We ran r²SCAN on Tb4HgS2 (space group R-3m, #166) and found that its ΔEf is -1.44 eV/atom.

We ran r²SCAN on La4Au2O (space group Cmce, #64) and found that its ΔEf is -1.37 eV/atom.

We ran HSE06+D3 on ordered Mg0.2Hg0.8Te (space group I-4m2, #119) and found that its ΔEf is -0.35 eV/atom.

We ran r²SCAN on Ta4BTe8 (space group Pbam, #55) and found that its ΔEf is -0.48 eV/atom.

We ran PBEsol on Cu2ZrTe3 (space group C2/m) and found that its ΔEf is -0.50 eV/atom.

We ran r2SCAN+rVV10 on MnRh7Se36Cl24 (space group P1, #1) and found that its ΔEf is -0.49 eV/atom.

When Gd2InGe2 (space group P4/mbm, #127) is calculated with r²SCAN, the ΔEf is -0.78 eV/atom.

Measurements on Cu3Al2 (phase not stated) find a formation enthalpy of -0.227 eV/atom (298 K). When Cu3Al2 (space group R-3m, #166) is calculated with r²SCAN, the ΔEf is -0.20 eV/atom.

We ran r²SCAN on LuGa(BO3)2 (space group R-3) and found that its ΔEf is -2.83 eV/atom.

When CaLaCu4 (space group Imm2, #44) (without spin polarization) is calculated with r²SCAN, the ΔEf is -0.14 eV/atom.

When ScTi2N2 (space group C2/m, #12) is calculated with r²SCAN, the ΔEf is -1.63 eV/atom.

When Ti18BC15 (space group C2/m, #12) is calculated with r²SCAN, the ΔEf is -0.95 eV/atom.

When YAsO3 (space group R3m, #160) is calculated with r²SCAN, the ΔEf is -2.58 eV/atom.

We ran r²SCAN on Tm4Co2Cd3 (space group P2/m, #10) and found that its ΔEf is -0.31 eV/atom.

We ran r²SCAN on Cu15Ga4Ge (space group P4/mmm, #123) and found that its ΔEf is -0.07 eV/atom.

We ran r²SCAN on Sm3NiSi2 (space group Pnma) and found that its ΔEf is -0.75 eV/atom.

We ran r2SCAN+rVV10 on Ta2Cr (space group I4/mmm, #139) and found that its ΔEf is 0.06 eV/atom.

We ran r2SCAN+U on CoMnSb2O6 (space group C2/c, #15) and found that its ΔEf is -1.47 eV/atom.

In the lab, Sc2O3 (Ia-3) shows a formation enthalpy of -455.4 kcal/mol (298 K). We ran r²SCAN on Sc2O3 (scandia) (space group R-3c, #167) (without spin polarization) and found that its ΔEf is -3.82 eV/atom.

When MoAl2 (space group C2/c) is calculated with r²SCAN, the ΔEf is -0.24 eV/atom.

We ran r²SCAN on Zn3(AsO4)2 (zinc arsenate) (space group P2_1/c, #14) and found that its ΔEf is -1.52 eV/atom.

We ran r2SCAN+rVV10 on Ba15MnP48 (space group P1, #1) and found that its ΔEf is -0.78 eV/atom.

We ran r²SCAN on YMn2B6 (space group Immm, #71) (without spin polarization) and found that its ΔEf is -0.50 eV/atom.

We ran r²SCAN on NiSc7W12O48 (space group P1) and found that its ΔEf is -2.67 eV/atom.

We ran r2SCAN+U on LiNiBO3 (space group C2/c) and found that its ΔEf is -2.11 eV/atom.

We ran r²SCAN on Ti3SiN (space group Cmcm, #63) and found that its ΔEf is -1.29 eV/atom.

We ran r²SCAN on TiCo2Be (space group Fm-3m, #225) and found that its ΔEf is -0.35 eV/atom.

When Mn3Cr(PO4)4 (space group Pm) is calculated with r2SCAN+U, the ΔEf is -2.35 eV/atom.

When Sc2Mg (space group Cmcm, #63) is calculated with r2SCAN+rVV10, the ΔEf is -0.02 eV/atom.

We ran r²SCAN on Ti3Nb2Mo (space group P21/m) and found that its ΔEf is -0.03 eV/atom.

We ran r²SCAN on MnFe2Ge3 (space group Cmmm, #65) and found that its ΔEf is -0.04 eV/atom.

We ran r²SCAN on Nb14Al28C35O (space group R3, #146) (without spin polarization) and found that its ΔEf is -0.33 eV/atom.